{"compound": "monoclinic LaNbO₄", "system": "+0.8% uniaxial deformation along [001]", "method": "r2SCAN meta-GGA", "lowest zone-center optical phonon frequency (negative if imaginary) [cm^-1]": 91.75, "relative permittivity εr (electronic contribution, averaged over directions)": 4.386, "isotropically averaged refractive index n(λ → ∞)": 2.094, "observed": "unstrained LaNbO4 (fergusonite, C2/c): refractive index = 2.187 (single crystal, greatest principal value)"}
{"compound": "B2 CoHf", "method": "optPBE-vdW", "remark": "not the ground state; without LO-TO splitting", "highest optical phonon frequency at Γ [cm^-1]": 169}
{"compound": "CaPdCuGe₂", "space_group": "No. 119", "method": "r2SCAN meta-GGA", "c-axis resistivity–mean free path product [10⁻¹⁶ Ω m²]": 10.00}
{"compound": "VNbCSn", "space_group": "No. 164", "method": "r2SCAN+SOC", "formation energy per atom [eV per atom]": -0.45}
{"compound": "PtSe₂O₈", "space_group": "No. 12", "method": "r2SCAN+D3(BJ)", "remark": "doubtful: it relaxed to a cell whose proportions differ from the given one's by over 8%", "highest Γ-point phonon frequency of the simulation cell [cm^-1]": 1017}
{"compound": "ordered In₀.₅Ga₀.₂₅Al₀.₂₅Sb₀.₇₅P₀.₂₅", "space_group": "No. 8", "method": "HSE06 hybrid DFT", "formation energy per atom [eV per atom]": -0.26}
{"compound": "Nd₆IrO₁₂", "space_group": "No. 148", "method": "DFT (PBEsol)", "remark": "doubtful", "magnetic moment [μB per atom]": 0.79}
{"compound": "WPt₅", "space_group": "No. 189", "method": "DFT (PBEsol)", "remark": "without LO-TO splitting", "highest optical phonon frequency at Γ [cm^-1]": 188}
{"compound": "Na₂HgSiS₃Te", "space_group": "No. 8", "system": "at the lattice parameters of Ag₂HgSiS₃Te", "method": "r2SCAN meta-GGA", "remark": "without LO-TO splitting", "highest optical phonon frequency at Γ [cm^-1]": 546}
{"compound": "K2SrNi2S4", "space_group": "C2/m", "method": "MACE-MPA-0 (machine-learned potential)", "B0 [GPa]": 15}
{"compound": "ZrMo₂Si₆", "space_group": "No. 21", "method": "PET-MAD-S 1.6 (machine-learned potential)", "arithmetic mean of the Voigt and Reuss shear moduli [GPa]": 132.2, "aggregate Young's modulus Y (VRH) [GPa]": 315.3, "Poisson's ratio (Voigt–Reuss–Hill average)": 0.192, "aggregate compressional wave velocity VP [km/s]": 7.692, "transverse acoustic velocity vT in polycrystalline form [km/s]": 4.747, "θD from elastic constants [K]": 643.8}
{"compound": "ordered Sn₀.₁₂₅Ge₀.₆₂₅Si₀.₂₅", "space_group": "No. 82", "method": "DFT (PBEsol)", "V/N [Å3/atom]": 23.3}
{"compound": "CsC₂O₂", "space_group": "No. 12", "system": "uniaxially strained by +2.4% along [010], zero transverse strain", "method": "r2SCAN meta-GGA", "lowest zone-center optical phonon frequency (negative if imaginary) [cm^-1]": 51.43, "relative permittivity εr (electronic contribution, averaged over directions)": 2.609, "isotropically averaged refractive index n(λ → ∞)": 1.615}
{"compound": "ordered AgAlSe₁.₅S₀.₅", "space_group": "No. 5", "method": "r2SCAN meta-GGA", "arithmetic mean of the Voigt and Reuss shear moduli [GPa]": 18.12, "aggregate Young's modulus Y (VRH) [GPa]": 49.17, "highest Γ-point phonon frequency of the simulation cell [cm^-1]": 421.7, "ΔH_mix relative to AgAlSe₂ (I4̄2d) and AgAlS₂ (I4̄2d) [meV atom⁻¹]": 2.859, "transverse acoustic velocity vT in polycrystalline form [km/s]": 1.956, "θD from elastic constants [K]": 228.4}
{"compound": "CsAuF6", "space_group": "R-3m", "system": "+0.5% biaxial strain in the (0001) plane", "method": "HSE06 hybrid DFT", "V/N [Å3/atom]": 19.9}
{"compound": "VNbC₂", "space_group": "No. 25", "method": "MACE-MPA-0 (machine-learned potential)", "remark": "without LO-TO splitting", "highest optical phonon frequency at Γ [cm^-1]": 555}
{"compound": "Si2SnGe", "space_group": "Cc", "method": "GFN1-xTB (tight binding)", "highest Γ-point phonon frequency of the simulation cell [cm^-1]": 475.7, "ΔH_mix relative to SiGe (C2/c) and SiSn (C2/c) [meV atom⁻¹]": -99.54}
{"compound": "MnGaP₂O₈", "space_group": "No. 5", "method": "BEEF-vdW", "magnetic moment [μB per atom]": 0.33}
{"compound": "La2Ag2SiAl", "space_group": "P3m1", "method": "r2SCAN meta-GGA", "theoretical density [g/cc]": 6.144, "mean NN distance [Å]": 2.810, "length of lattice vector a [Å]": 4.497, "c-axis length [Å]": 8.464, "mean bond length between the Al site and its 3 nearest neighbours [Å]": 2.603}
{"compound": "Pb2MgI6", "space_group": "P-31m", "method": "rVV10", "lowest zone-center optical phonon frequency (negative if imaginary) [cm^-1]": 14.27}
{"compound": "CoNiGeSi₃", "space_group": "No. 160", "method": "vdW-DF-C09", "V/N [Å3/atom]": 13.5}
{"compound": "Ge₂BiInTe₅", "space_group": "No. 8", "method": "r2SCAN meta-GGA", "theoretical density [g/cc]": 6.219, "mean NN distance [Å]": 2.805, "length of lattice vector a [Å]": 13.90, "lattice parameter b [Å]": 6.117, "c-axis length [Å]": 9.587, "β angle of the conventional unit cell [degrees]": 133.5}
{"compound": "WSi₃C₄", "space_group": "No. 38", "method": "MACE-MPA-0 (machine-learned potential)", "B0 [GPa]": 197}
{"compound": "Mg3Ti2", "space_group": "R-3m", "system": "on the lattice of Mg3Hf2", "method": "SevenNet-l3i5 (machine-learned potential)", "lowest zone-center optical phonon frequency (negative if imaginary) [cm^-1]": 50.99}